Ta2N [P-31m], Cr migration by the vacancy mechanism, on Ta's site, paired with a vacancy of Ta by RPBE on r2SCAN geometries -> μ(Cr) at the transition state 0 μ_B